OsSi (Pm-3m) (0.2 at.% excess Os) was studied in PBEsol + transition-state theory with r²SCAN vibrations (remark: the same calculation in r2SCAN missed its lab check on diffusion in compounds; a lower path may exist), where its Arrhenius activation energy at 300 °C of the net-transport (not tracer) diffusivity of Os equals 2.96 eV, its log10 of the net-transport (not tracer) diffusivity of Os in cm²/s at 100 °C equals -45.8, its log10 of the net-transport (not tracer) diffusivity of Os in cm²/s at 300 °C equals -31.8 and its log10 of the net-transport (not tracer) diffusivity of Os in cm²/s at 400 °C equals -27.9.
Within PBEsol + transition-state theory with r²SCAN vibrations, tetragonal Os2Al3 (I4/mmm, tetragonal) (0.2 at.% excess Os) (remark: the same calculation in r2SCAN missed its lab check on diffusion in compounds; a lower path may exist; uses lower magnetic states in which it wasn't relaxed) is found to have a Arrhenius activation energy at 300 °C of the net-transport (not tracer) diffusivity of Os (along c) of 4.08 eV, a log10 of the net-transport (not tracer) diffusivity of Os in cm²/s at 100 °C (along c) of -57.2, a log10 of the net-transport (not tracer) diffusivity of Os in cm²/s at 300 °C (along c) of -37.9 and a log10 of the net-transport (not tracer) diffusivity of Os in cm²/s at 400 °C (along c) of -32.6.